When rhombohedral Y$_2$SbTe (R-3m) is calculated with DFT (r2SCAN), the energy of formation is -1.53 eV per atom.
When triclinic Zn$_2$Cu$_4$SiGeSe$_5$S$_3$ (P1) is calculated with DFT (r2SCAN), the mean electron mass is 0.16 electron masses.
We ran r²SCAN+D3(BJ) on LaAt3 (Cmcm) and found that its lowest optical phonon at the zone centre (negative if imaginary) is 34.29 cm⁻¹.
We ran PET-MAD-S 1.6 (machine-learned potential) on monoclinic Zr$_3$Cd$_2$O$_8$ (C2/m) (ε_[001] = -0.8%, uniaxial) and found that its energy relative to the unstrained cell is 0.531 meV/atom and its uniaxial stress, positive in tension is -1.383 GPa.
We ran r²SCAN+SOC on chalcopyrite InAgTe$_2$ (-2.4% equibiaxial strain in (100)) and found that its energy relative to the unstrained cell is 5.147 meV/atom and its mean in-plane stress, positive in tension is -1.022 GPa.
We ran DFT-PBEsol on hexagonal CdCuLu (P6$_3$/mmc) and found that its bulk modulus is 79 GPa.
We ran HSE12s on tetragonal YSrNO (P4/mmm) and found that its calculated band gap is 1.64 eV.
When rhombohedral Al$_3$AuZr$_2$ (R-3m) is calculated with r²SCAN+SOC, the volume is 17.6 Å³ per atom.
We ran SevenNet-0 (machine-learned potential) on monoclinic Sn$_3$ScC$_3$N (Pm) and found that its volume is 15.9 Å³ per atom.
When hexagonal Fr$_6$O$_2$IBr (P-6m2) is calculated with MS-PBEl, the volume is 46.2 Å³ per atom.
When Si2Te (Cmcm) (at 4 GPa) is calculated with rVV10, the lowest optical phonon at the zone centre (negative if imaginary) is 27.21 cm⁻¹.
When MgRh2NiC (P4/mmm) (-1.6% biaxial strain in the (110) plane) is calculated with hybrid DFT (HSE06), the lowest optical phonon at the zone centre (negative if imaginary) is 109.7 cm⁻¹.
When rhombohedral CaSrS$_2$ (R-3m) is calculated with DFT-PBEsol, the mean electron mass is 0.40 electron masses.
When cubic AgCuZr$_6$ (Pm-3) is calculated with hybrid DFT (HSE06), the calculated band gap is 0.00 eV.
When cubic LiNa$_3$Br$_4$ (Pm-3m) is calculated with DFT (LDA), the volume is 23.1 Å³ per atom.
We ran r²SCANh on cubic AlSrNaH$_6$ (F-43m) and found that its calculated band gap is 3.81 eV.